First-principles data

formula & symmetry & system & theory & Seebeck coefficient at 900 K (doping 1e+18 per cm³) [μV/K] & Seebeck coefficient at 900 K (doping 1e+19 per cm³) [μV/K] & Seebeck coefficient at 900 K (doping 1e+20 per cm³) [μV/K] & Seebeck coefficient at 900 K (doping 1e+21 per cm³) [μV/K] \\
\hline
Pb2(BO3)Br & P321 & holes & r²SCAN + SOC & 787 & 588 & 391 & 196 \\
Gd2S3-type Y2O3 & - & holes & r²SCAN + SOC & 846 & 647 & 449 & 250 \\
C8H10CdK2N2 & C2/c & holes & HSE06 + SOC & 739 & 541 & 342 & 142 \\
hexagonal tungsten bronze-type AlF3 & - & holes & HSE06 + SOC & 854 & 656 & 458 & 260 \\